L21 Co2TaAl, elements: Al and Co; r2SCAN; lowest E_f(Al_Co + Co_Al): 2.77 eV